crystal & symmetry & theory & remark & result \\
\hline
rhombohedral AuPSr$_2$ & No. 160 & MS2 & doubtful & harmonic mean of the directional hole effective masses 1.617 m₀ \\
orthorhombic Al$_3$PdRu$_2$ & No. 65 & DFT (r2SCAN) & - & V/N 13 Å^3/atom \\
tetragonal Ti$_5$Zn & No. 123 & BEEF-vdW & - & D(E) averaged from about 0.2 eV below to about 0.2 eV above E$_F$ 1.433 states/eV per atom \\
orthorhombic MnPt$_4$Ta$_2$V & No. 65 & DFT (PBEsol) & without LO-TO splitting & maximum zone-center phonon frequency (no LO-TO splitting) 257 1/cm \\